First-principles data

At the DFT-r2SCAN level, AuBa2Pt3Zn4 in No. 115 shows a mean Bader basin volume (Ba) of 24.4 Å³, a mean Bader basin volume (Pt) of 26.9 Å³, a mean Bader basin volume (Au) of 23.9 Å³ and a mean Bader basin volume (Zn) of 14.6 Å³. According to DFT-r2SCAN, In5Mg2Rh in No. 63 has a mean Bader basin volume (Mg) of 7.0 Å³, a mean Bader basin volume (Rh) of 28.3 Å³ and a mean Bader basin volume (In) of 26.7 Å³. At the r²SCAN+rVV10 level, Na5Se5U in No. 12 shows a mean Bader basin volume (Na) of 10.2 Å³, a mean Bader basin volume (U) of 19.8 Å³ and a mean Bader basin volume (Se) of 42.6 Å³. According to DFT-r2SCAN, Cu2ScY3 in No. 26 has a mean Bader basin volume (Y) of 21.1 Å³, a mean Bader basin volume (Sc) of 17.5 Å³ and a mean Bader basin volume (Cu) of 32.4 Å³. At the DFT-r2SCAN level, Ni2SiZn3 in No. 227 shows a mean Bader basin volume (Ni) of 12.1 Å³, a mean Bader basin volume (Zn) of 12.8 Å³ and a mean Bader basin volume (Si) of 11.6 Å³. According to r²SCAN+rVV10, MoS2 in No. 187 has a mean Bader basin volume (Mo) of 12.4 Å³ and a mean Bader basin volume (S) of 21.8 Å³. According to DFT-r2SCAN, IrO7Y3 in No. 63 has a mean Bader basin volume (Y) of 12.3 Å³, a mean Bader basin volume (Ir) of 11.8 Å³ and a mean Bader basin volume (O) of 13.4 Å³. According to r²SCAN+U, AlCrF6 in No. 163 has a mean Bader basin volume (Al) of 3.0 Å³, a mean Bader basin volume (Cr) of 7.4 Å³ and a mean Bader basin volume (F) of 12.3 Å³. At the r²SCAN+rVV10 level, GePb2S5Sn in No. 36 shows a mean Bader basin volume (Pb) of 23.5 Å³, a mean Bader basin volume (Sn) of 23.5 Å³, a mean Bader basin volume (Ge) of 13.4 Å³ and a mean Bader basin volume (S) of 27.1 Å³. At the DFT-r2SCAN level, Sr2Au in Cmc21 shows a mean Bader basin volume (Sr) of 29.5 Å³ and a mean Bader basin volume (Au) of 53.4 Å³. At the DFT-r2SCAN level, Hf3Rh4 in No. 148 shows a mean Bader basin volume (Hf) of 12.8 Å³ and a mean Bader basin volume (Rh) of 19.5 Å³. At the r²SCAN+U level, natrochalcite-type Co2H3Mo2NaO10 shows a mean Bader basin volume (Na) of 8.7 Å³, a mean Bader basin volume (Co) of 9.2 Å³, a mean Bader basin volume (Mo) of 10.6 Å³, a mean Bader basin volume (O) of 15.0 Å³ and a mean Bader basin volume (H) of 1.5 Å³. According to DFT-r2SCAN, Ag3La2PdSn4 in No. 115 has a mean Bader basin volume (La) of 24.9 Å³, a mean Bader basin volume (Pd) of 22.7 Å³, a mean Bader basin volume (Ag) of 22.7 Å³ and a mean Bader basin volume (Sn) of 25.4 Å³. According to DFT-r2SCAN, CdIn2S4 in No. 227 has a mean Bader basin volume (Cd) of 21.2 Å³, a mean Bader basin volume (In) of 15.1 Å³ and a mean Bader basin volume (S) of 27.8 Å³. According to DFT-r2SCAN, Sr2PdPtN in P4/mmm has a mean Bader basin volume (Sr) of 18.6 Å³, a mean Bader basin volume (Pd) of 33.8 Å³, a mean Bader basin volume (Pt) of 26.2 Å³ and a mean Bader basin volume (N) of 12.3 Å³. According to DFT-r2SCAN, Al3Hf2Rh in No. 166 has a mean Bader basin volume (Hf) of 16.1 Å³, a mean Bader basin volume (Rh) of 28.3 Å³ and a mean Bader basin volume (Al) of 13.1 Å³. According to r²SCAN+rVV10, In3Te in No. 59 has a mean Bader basin volume (In) of 25.8 Å³ and a mean Bader basin volume (Te) of 35.4 Å³. According to DFT-r2SCAN, Mg2MoRh3 in No. 123 has a mean Bader basin volume (Mg) of 5.1 Å³, a mean Bader basin volume (Mo) of 13.6 Å³ and a mean Bader basin volume (Rh) of 21.3 Å³. At the DFT-r2SCAN level, ZrFeRhSi2 in I-4m2 shows a mean Bader basin volume (Zr) of 14.2 Å³, a mean Bader basin volume (Fe) of 12.3 Å³, a mean Bader basin volume (Rh) of 18.6 Å³ and a mean Bader basin volume (Si) of 14.3 Å³. At the DFT-r2SCAN level, Al3FeHfRh2Zr2 in No. 38 shows a mean Bader basin volume (Hf) of 14.1 Å³, a mean Bader basin volume (Zr) of 14.1 Å³, a mean Bader basin volume (Fe) of 24.4 Å³, a mean Bader basin volume (Rh) of 25.7 Å³ and a mean Bader basin volume (Al) of 10.8 Å³. At the DFT-r2SCAN level, CuPt3Si4Zr2 in No. 115 shows a mean Bader basin volume (Zr) of 14.2 Å³, a mean Bader basin volume (Pt) of 23.7 Å³, a mean Bader basin volume (Cu) of 11.9 Å³ and a mean Bader basin volume (Si) of 11.6 Å³. According to DFT-r2SCAN, BKO8P2Zn in No. 15 has a mean Bader basin volume (K) of 20.2 Å³, a mean Bader basin volume (Zn) of 10.9 Å³, a mean Bader basin volume (B) of 1.1 Å³, a mean Bader basin volume (P) of 2.8 Å³ and a mean Bader basin volume (O) of 16.1 Å³. At the DFT-r2SCAN level, Al7GeY12 in No. 140 shows a mean Bader basin volume (Y) of 19.1 Å³, a mean Bader basin volume (Al) of 37.6 Å³ and a mean Bader basin volume (Ge) of 33.0 Å³. According to DFT-r2SCAN, CdO4PbSr in No. 10 has a mean Bader basin volume (Sr) of 16.0 Å³, a mean Bader basin volume (Pb) of 14.3 Å³, a mean Bader basin volume (Cd) of 15.3 Å³ and a mean Bader basin volume (O) of 14.0 Å³.